Calculated properties

dissociation of adsorbed cyclo[C(O)CH2CHCHCHCHCHCH] into cyclo[C(O)CHCHCHCHCHCHCH]* and H* on Cu(111) | rev-vdW-DF2 (remark: not checked against measurements) | reaction energy at infinite separation of the adsorbed species: 0.17 eV
the reaction Mo((CH3)3CN)(N(CH3)2)* → Mo((CH3)3CN)* + N(CH3)2* on Si-terminated hexagonal MoSi2(10-11) | optB88-vdW//rev-vdW-DF2 (remark: this method puts whole depositions too far uphill) | reaction energy at infinite separation of the adsorbed species: -0.42 eV
amorphous Si3N4 with 4.3 NH2 and 4.3 NH per nm², reaction N-H* + Ru(tmm)(CO)3 → N-Ru(CO)3(tmm·H)* (Ru(tmm)(CO)3 = tricarbonyl(trimethylenemethane)ruthenium) at a full inhibitor layer of butanoic acid (bound by nPrCOOH + NH2* → C4H7O2* + NH3; 4.3 per nm²), 1.16 nm² cell | r2SCAN+rVV10 (remark: not checked against measurements; its edge-sharing tetrahedra may be unusually reactive; one patch of a glass that a learned potential made; the slab has a lower form) | energy change of reaction from isolated reactants to adsorbed products: 1.68 eV
SiI2CH2CHCH2* → CH2CHCH2* + SiI2* over the Si-terminated (011) facet of IrSi (b < a < c) | rev-vdW-DF2 (remark: not checked against measurements) | reaction energy at infinite separation of the adsorbed species: -0.38 eV
elementary step C2H5* + * → C2H4* + H* on Ru(10-15) | optB88-vdW//rev-vdW-DF2 (remark: not checked against measurements) | reaction energy at infinite separation of the adsorbed species: -0.53 eV
bare W(110), reaction Hf(NEtMe)4 → C12H31HfN4* + H* (by C-H scission; Hf(NEtMe)4 = tetrakis(ethylmethylamido)hafnium) at a full inhibitor layer of bis(dimethylamino)dimethylsilane (bound by SiMe2(NMe2)2 → SiC4H12N* + C2H6N*; 1.3 per nm²), 1.48 nm² cell | optB88-vdW//r2SCAN+rVV10 (remark: not checked against measurements; a product has no bond to the surface, and might desorb) | energy change of reaction from isolated reactants to adsorbed products: -0.12 eV
AlN(0001) with 3 OH + 1 H2O per four top-layer Al atoms, one on each, etch step *Al + *OH + HBr(g) → *Al-Br + H2O(g) (HBr turning OH into H2O), 1.00 nm² surface cell | r2SCAN+rVV10 (remark: not checked against measurements; other bonds change too; the polar slab has an unscreened field; the surface is metastable, as it has a lower form) | overall reaction energy (isolated reactants to isolated products): -0.26 eV | energy change on forming the adsorbed products from the separated reactants: -0.57 eV | desorption energy of the gas-phase product: 0.31 eV
amorphous Al2O3 film surface with an areal OH density of 7.2/nm², reaction OH* + EtSH → SEt* + H2O (EtSH = ethanethiol), 1.11 nm² supercell | r2SCAN+rVV10 (remark: not checked against measurements; one patch of a glass that a learned potential made; other bonds change too; the slab has a lower form) | energy change of reaction from isolated reactants to adsorbed products: -0.18 eV | overall reaction energy, separated reactants to separated products: 0.97 eV | product desorption energy: 1.15 eV
the reaction CH2N* → CH2* + N* on Si-terminated HfSi(210) (axes b < c < a) | optB88-vdW//rev-vdW-DF2 (remark: not checked against measurements) | reaction energy at infinite separation of the adsorbed species: -0.50 eV
clean molybdenum (110) surface, reaction MoO2Br2 → MoBr* + O* + O* + Br* (in which further bonds part too), 1.12 nm² supercell | r2SCAN+rVV10 (remark: not checked against measurements; other bonds change too) | energy of the adsorbed products relative to the separated reactants, with surface annealing: -6.62 eV
surface reaction SiCl3OCH(CH2N(CH3)2)(CH3)(ads) → SiCl2OCH(CH2N(CH3)2)(CH3)(ads) + Cl(ads) on NiSi2(111) with Si termination | rev-vdW-DF2 (remark: not checked against measurements) | reaction energy at infinite separation of the adsorbed species: -0.89 eV
the reaction Ti(N(CH3)2)2(NH)Cl2* → Ti(N(CH3)2)2(HCl)NCl* on N/Ti-terminated TiN(100) | rev-vdW-DF2 (remark: this method puts whole depositions too far uphill) | reaction energy at infinite separation of the adsorbed species: 1.69 eV
Si(100)-(2×1) passivated with one F per dimer atom (two per dimer), etch step (*Ge)(*Si)SiF2 + F2(g) → (*Si)SiF3 + *GeF (F2 breaking the Si-Ge back bond; once the site has reacted with 1 F2; Ge in place of one of the site's Si neighbours), 1.18 nm² surface cell | RPBE//r2SCAN+rVV10 (remark: not checked against measurements; a ligand bridges two atoms, which the equation doesn't show) | energy of the product relative to the separated reactants: -5.80 eV
*CH3NCH → *CH2NCH + *H on theta-CuAl2(001) (Al-terminated) | r2SCAN+rVV10//rev-vdW-DF2 (remark: not checked against measurements) | reaction energy at infinite separation of the adsorbed species: 0.41 eV
amorphous SiOₓ with x = 1.5 (modelled as Si44O66), reaction Si-O + HF → Si-F + H-O of one molecule with one Si-O bond, at one 1.66 Å bond picked for a low transition state, with the attacked Si bonded to 3 O and 1 Si, and the leaving O to 2 Si at an angle of 121° to the bond | r2SCAN on r2SCAN+rVV10 geometries (remark: the same calculation in r2SCAN+rVV10 missed its lab check on reaction energies; the glass is a bond-switching model) | E(product) − E(empty glass) − E(free molecule): -0.29 eV
splitting of Si2Cl6* into 2 SiCl3* on the silicon-terminated (210) plane of TiSi (b the shortest axis, a the longest) | optB88-vdW//rev-vdW-DF2 (remark: not checked against measurements) | reaction energy at infinite separation of the adsorbed species: -2.16 eV
reaction Ir(MeCp)(cod)* + O* → Ir(cyclo[CCH2CH2CHCHCH2CH2CH])(MeCp)* + OH* on Ir(211), cod: 1,5-cyclooctadiene | optB88-vdW//rev-vdW-DF2 (remark: this method puts whole depositions too far uphill) | reaction energy at infinite separation of the adsorbed species: -1.05 eV
the reaction Mo(NH)Br4* + H* → Mo(NH)Br3* + HBr* on Mo/N-terminated β-Mo2N(001) | optB88-vdW//rev-vdW-DF2 (remark: this method puts whole depositions too far uphill; the program warned about an electronic state) | reaction energy at infinite separation of the adsorbed species: 1.27 eV
a-Si:H (10% H, H12Si108 cell), reaction Si-Si + NH3 → Si-NH2 + H-Si of one molecule with one Si-Si bond, for a typical Si–Si bond of 2.33 Å, with 4 Si neighbors on the attacked atom and 4 on the leaving atom, whose other bonds make angles of 98°, 99° and 102° with this bond | rev-vdW-DF2 on r2SCAN+rVV10 geometries (remark: the same calculation in r2SCAN+rVV10 missed its lab check on reaction energies; a learned potential made the glass; other bonds change too; some cells of the glass have a lower form) | E(product) − E(empty glass) − E(free molecule): 1.35 eV
N(CH3)2(a) → CH3NCH2(a) + H(a) on NiSi(111)-Ni/Si | rev-vdW-DF2 (remark: not checked against measurements) | reaction energy at infinite separation of the adsorbed species: -0.59 eV
NiHCl(a) → NiCl(a) + H(a) on NiAl(110)-Al/Ni | r2SCAN+rVV10//rev-vdW-DF2 (remark: this method puts whole depositions too far uphill) | reaction energy at infinite separation of the adsorbed species: 0.13 eV
reaction RhHF5* + H* → RhF5* + H2* on the Rh(111) surface | RPBE//rev-vdW-DF2 (remark: this method puts whole depositions too far uphill) | reaction energy at infinite separation of the adsorbed species: -0.35 eV
the reaction Al(Me-amd)(C2H5)* → Al(C2H5)* + Me-amd* on Al/Sc-terminated Al3Sc(111), Me-amd: N,N'-dimethylacetamidinate | optB88-vdW//rev-vdW-DF2 (remark: this method puts whole depositions too far uphill) | reaction energy at infinite separation of the adsorbed species: 0.03 eV
the reaction cyclo[C(CH2CH3)CH2CH2CH2CH]* → cyclo[C(CH2CH3)CH2CH2CHCH]* + H* on Ru/Si-terminated CsCl-type RuSi(110) | optB88-vdW//rev-vdW-DF2 (remark: not checked against measurements) | reaction energy at infinite separation of the adsorbed species: 0.34 eV
otherwise clean Si(001)-(2×1) surface, reaction Br* + H* → HBr(g) (recombinative desorption) at the two atoms of one dimer (Ge-Br and Ge-H), 2.36 nm² surface cell | rev-vdW-DF2//r2SCAN+rVV10 (remark: not checked against measurements) | energy of reaction to the separated products: 1.84 eV | reaction energy to the adsorbed products, before desorption: 1.46 eV | E_des of the gaseous product: 0.37 eV
clean InN(0001) with N adatoms, reaction 2 N (adatoms) → N2(g) (desorption of a group V dimer) at two adatoms in neighbouring hollows (bare N and bare N), not counting the cost of moving one adatom there from the 2×2 pattern, 1.30 nm² cell | r2SCAN+rVV10 (remark: not checked against measurements) | energy of reaction to the separated products: -2.40 eV | reaction energy to the adsorbed products, before desorption: -2.63 eV | E_des of the gaseous product: 0.23 eV
the reaction SiHCl* → SiCl* + H* on Si-terminated TaSi2(10-12) | rev-vdW-DF2 (remark: not checked against measurements) | reaction energy at infinite separation of the adsorbed species: -0.28 eV
SiH3Cl* dissociation to SiH2Cl* and H* on C54-phase TiSi2(131) with mixed Si/Ti termination (indexed with a < b < c) | r2SCAN+rVV10//rev-vdW-DF2 (remark: not checked against measurements) | reaction energy at infinite separation of the adsorbed species: -0.38 eV
otherwise bare Ge(001)-(2×1) strained +1.5% in plane, reaction Cl* + H* → HCl(g) (recombinative desorption) at the two atoms of one dimer (Ge-Cl and Ge-H), 2.64 nm² surface cell | RPBE//r2SCAN+rVV10 (remark: not checked against measurements) | energy of reaction to the separated products: 1.29 eV | reaction energy to the adsorbed products, before desorption: 1.35 eV | E_des of the gaseous product: -0.05 eV
reaction Ir(Cp)* → Ir* + (Cp)* on Al/Ir-terminated IrAl(110) | r2SCAN+rVV10//rev-vdW-DF2 (remark: this method puts whole depositions too far uphill) | reaction energy at infinite separation of the adsorbed species: 1.15 eV
reaction SiH2Cl* → SiHCl* + H* on Si-terminated ZrSi2(021) (axes c < a < b) | rev-vdW-DF2 (remark: not checked against measurements) | reaction energy at infinite separation of the adsorbed species: -0.28 eV
model SiOCH: methylated a-SiO2, 2.8 Si-CH3 nm⁻², 1.4 OH nm⁻², reaction [C2H3O2]* + RuCp2 → C5H5* + [C2H3O2]Ru(C5H5) (RuCp2 = bis(cyclopentadienyl)ruthenium) at a full inhibitor layer of acetic acid (bound by AcOH + OH* → C2H3O2* + H2O; 0.7 per nm²), 1.45 nm² supercell | r2SCAN+rVV10 (remark: not checked against measurements; one patch of a glass that a learned potential made; the by-product is still bonded; the slab may have a lower form) | ΔE (separated reactants → intermediate with by-product still attached): 2.02 eV